DFT results

r2SCAN on r2SCAN+rVV10 geometries gives a surface O atom (bonded to H and 2 La; accepting an H bond from O; 0.2 Å above the adsorbate-free surface's top heavy atom) beside the adsorbed product of the step O-Ta(NMe2)4* + H2O → O-Ta(NMe2)3(OH)* + HNMe2 (earlier: Ta(NMe2)5 binds at O-H and loses NMe2 as HNMe2) on hydroxylated h-La2O3(0001) with 10.0 OH nm⁻² (at a coverage of 0.83/nm²) (remark: one of several forms of this termination; the surface is metastable, as it has a lower form; the product may have lower forms; a little less sure, as it converged slowly) an O Bader charge (core-hole state, incl. hole charge) of -0.83 e.
r2SCAN gives Cl on O's site next to La on Zr's site in monoclinic ZrO2 in P21/c (charge +2, on the O site with 3 Zr at 2.05 to 2.16 Å) a q_Bader(O) for one atom 4.3 Å from the defect center of -1.35 e and a ⟨q_Bader⟩ over 2 O atoms at 4.9 Å from the defect centre of -1.33 e.
r2SCAN on r2SCAN+rVV10 geometries gives a surface O atom (bonded to 2 Al, and to Al of the adsorbate; accepting an H bond from O; 0.1 Å above the adsorbate-free surface's top heavy atom) beside the adsorbed product of the step O-AlEt2* + H2O2 → O-AlEt(OEt)* + H2O (earlier: AlEt3 monomer binds at O-H and loses Et as C2H6) on hydroxylated α-Al2O3(0001) surface with 15.3 bridging OH groups per nm² (at a coverage of 0.73/nm²) (remark: the product may have lower forms) a Bader charge on O in the ground state of -1.65 e and an O Bader charge (core-hole state, incl. hole charge) of -0.93 e.
r2SCAN on r2SCAN+rVV10 geometries predicts that a surface O atom (bonded to 2 Hf, and to Hf of the adsorbate; 0.1 Å below the adsorbate-free surface's top heavy atom) beside intact adsorbed HfCp(NMe2)3 on fluorinated monoclinic HfO2(001), with 7.6 bridging F per nm² (coverage 0.95 per nm²) (remark: one of several forms of this termination; the surface is metastable, as it has a lower form) has a Bader charge on O in the ground state of -1.29 e and an O Bader charge (core-hole state, incl. hole charge) of -0.78 e.
r2SCAN on r2SCAN+rVV10 geometries gives a surface O atom (bonded to Zn, and to In of the adsorbate; accepting an H bond from O; 0.6 Å above the adsorbate-free surface's top heavy atom) beside the adsorbed product of the step O-In(NMe2)2* + H2O → O-In(NMe2)(OH)* + HNMe2 (earlier: In(NMe2)3 monomer binds at O-H and loses NMe2 as HNMe2) on hydroxyl-terminated wurtzite ZnO(0001) with bridging OH at a surface density of 5.6 nm⁻² (at a coverage of 0.92/nm²) (remark: the slab has an unscreened polarization field; the product may have lower forms) a Bader charge on O in the ground state of -1.23 e and an O Bader charge (core-hole state, incl. hole charge) of -0.77 e.
r2SCAN predicts that a complex of a Cl-for-O substitution and a Mg-for-Ga substitution in beta-Ga2O3 (0 charge state, on the gallium site coordinated by 6 O at 1.94 to 2.07 Å and the oxygen site coordinated by 3 Ga at 1.84 to 1.94 Å) has a q_Bader(O) at 3.2 Å from the defect centre (mean of 2 atoms, lower-valued of 2 distinct sets there) of -1.33 e, a q_Bader(O) for one atom 3.2 Å from the defect center (higher of 2 distinct values at this distance) of -1.30 e, a ⟨q_Bader⟩ over 2 Ga atoms at 3.8 Å from the defect centre of 2.00 e and a ⟨q_Bader⟩ over 3 O atoms at 3.9 Å from the defect centre of -1.29 e.
r2SCAN gives a vacancy of Hf next to interstitial H in HfSiO4 in I41/amd (charge -1) a q_Bader(O) for one atom 1.5 Å from the defect center of -1.49 e, a q_Bader(O) for one atom 2.1 Å from the defect center of -1.47 e, a q_Bader(O) for one atom 2.2 Å from the defect center of -1.47 e, a net Bader charge of one oxygen atom located 2.4 Å from the center of the defect, for the lower-valued of 2 kinds of site there of -1.45 e, a q_Bader(O) for one atom 2.4 Å from the defect center (higher of 2 distinct values at this distance) of -0.79 e and a q_Bader(O) for one atom 2.5 Å from the defect center of -1.46 e.
r2SCAN on r2SCAN+rVV10 geometries gives an O atom (in C5H8O2; bonded to C, and to Si of the surface; accepting an H bond from O) of reacted acetylacetone (enol) (turned into C6H11O2 (with CH3 from the slab, on Si)) on amorphous SiO2 terminated with 2.1 OSiMe3 and 2.1 OH per nm² (at a coverage of 0.69/nm²) (remark: one small patch, and a learned potential made the glass; the surface is metastable, as it has a lower form; other products may be lower) a Bader charge on O in the ground state of -1.39 e, an O Bader charge (core-hole state, incl. hole charge) of -0.81 e and an adsorbate Bader electron gain in the core-hole state (overstates charge transfer) of 0.28.
r2SCAN on r2SCAN+rVV10 geometries gives a surface O atom (bonded to 2 Ti, and to Hf of the adsorbate; 1.1 Å below the adsorbate-free surface's top heavy atom) beside intact adsorbed HfCl4 on hydroxylated anatase TiO2(001) surface (4.7 terminal OH/nm²) (at a coverage of 0.78/nm²) (remark: the real surface's full reconstruction is left out) a Bader charge on O in the ground state of -1.20 e and an O Bader charge (core-hole state, incl. hole charge) of -0.77 e.
r2SCAN predicts that a complex of a C-for-O substitution and a Ti-for-In substitution in bixbyite In2O3 in Ia-3 (charge state +1, at the In site coordinated by 6 O at 2.13–2.23 Å) has a q_Bader(O) for one atom 4.0 Å from the defect center of -1.28 e, a q_Bader(In) for one atom 4.1 Å from the defect center of 1.93 e, a q_Bader(O) for one atom 4.4 Å from the defect center of -1.27 e and a q_Bader(O) for one atom 4.6 Å from the defect center of -1.27 e.
r2SCAN predicts that a complex of an Y-for-Hf substitution and the O vacancy in HfZrO4 in Pc (polar orthorhombic phase, alternating Hf/Zr (001) layers, charge state -1, O site coordinated by 2 Hf (2.12–2.24 Å) and 2 Zr (2.15–2.26 Å)) (remark: the vacancy's electrons may be shared out unevenly) has a q_Bader(O) for one atom 2.9 Å from the defect center of -1.36 e, a q_Bader(Zr) for one atom 3.0 Å from the defect center of 2.44 e, a q_Bader(O) for one atom 3.2 Å from the defect center of -1.33 e, a ⟨q_Bader⟩ over 2 O atoms at 3.3 Å from the defect centre of -1.35 e, a ⟨q_Bader⟩ over 2 O atoms at 3.4 Å from the defect centre of -1.35 e and a q_Bader(Zr) for one atom 3.6 Å from the defect center of 2.66 e.